According to PBEsol, Nb3Co4Ge4 (Immm, #71) has an enthalpy of formation of -0.43 eV per atom.

At the rev-vdW-DF2 level, TeAsI (C2, #5) shows an enthalpy of formation of -0.20 eV per atom.